Simulation summary

Within DFT-r2SCAN, Ho2Mo3Si4 [P2_1/c, #14] is found to have a colour CIELAB (L*) of 75, a colour CIELAB (a*) of 0.00, a colour CIELAB (b*) of 1 and a colour CIELAB (C*) of 1.

Mg2Au8Ge [Immm] was studied in DFT-r2SCAN, where its colour CIELAB (L*) equals 87, its colour CIELAB (a*) equals 1, its colour CIELAB (b*) equals 5 and its colour CIELAB (C*) equals 5.

SrPd6Bi4 [P-6m2, #187] was studied in DFT-r2SCAN, where its colour CIELAB (L*) equals 76, its colour CIELAB (a*) equals 3, its colour CIELAB (b*) equals 6 and its colour CIELAB (C*) equals 7.

Fe8Co [I4/mmm, #139] was studied in DFT-r2SCAN, where its colour CIELAB (L*) equals 78, its colour CIELAB (a*) equals 0.00, its colour CIELAB (b*) equals 2 and its colour CIELAB (C*) equals 2.

Within DFT-r2SCAN, HfRhIrIn [I-4m2, #119] is found to have a colour CIELAB (L*) of 75, a colour CIELAB (a*) of 3, a colour CIELAB (b*) of 3 and a colour CIELAB (C*) of 4.

BaRuGaP [P4/nmm, #129] was studied in DFT-r2SCAN, where its colour CIELAB (L*) equals 74, its colour CIELAB (a*) equals 1, its colour CIELAB (b*) equals 10 and its colour CIELAB (C*) equals 11.

Within DFT-r2SCAN, GaAl5 [P-3m1, #164] is found to have a colour CIELAB (L*) of 96, a colour CIELAB (a*) of 0.00, a colour CIELAB (b*) of -1 and a colour CIELAB (C*) of 1.

ytterbium ruthenate pyrochlore was studied in DFT-r2SCAN, where its colour CIELAB (L*) equals 56, its colour CIELAB (a*) equals 4, its colour CIELAB (b*) equals 4 and its colour CIELAB (C*) equals 6.

Within DFT-r2SCAN, SrRh3BAs [Cmcm, #63] is found to have a colour CIELAB (L*) of 76, a colour CIELAB (a*) of -2, a colour CIELAB (b*) of 6 and a colour CIELAB (C*) of 7.

Mg3Ir4Sn [Pmmm] was studied in DFT-r2SCAN, where its colour CIELAB (L*) equals 78, its colour CIELAB (a*) equals -2, its colour CIELAB (b*) equals 3 and its colour CIELAB (C*) equals 4.

TiV2Fe3 [P4/mmm, #123] was studied in DFT-r2SCAN, where its colour CIELAB (L*) equals 75, its colour CIELAB (a*) equals 2, its colour CIELAB (b*) equals -2 and its colour CIELAB (C*) equals 3.

Within DFT-r2SCAN, Re3B [Cmcm, #63] is found to have a colour CIELAB (L*) of 81, a colour CIELAB (a*) of -1, a colour CIELAB (b*) of 4 and a colour CIELAB (C*) of 4.